formula, system, method, remark, zinc-67 quadrupolar coupling C_Q [MHz]
amorphous InGaZnO4 (cooled at 270 K/ps), "Zn atom (bonded to 3 O; to 4 O without the defect; 2.44 Å from the defect) at an O vacancy (charge +2; the missing O was bonded to 1 In, 1 Ga and 2 Zn; nearest metals In at 2.2 Å, Ga at 2.4 Å, Zn at 2.4 Å, Zn at 2.5 Å and In at 3.6 Å)", HSE06 on r²SCAN geometries, such values missed their lab check; a learned potential made the glass, 53.0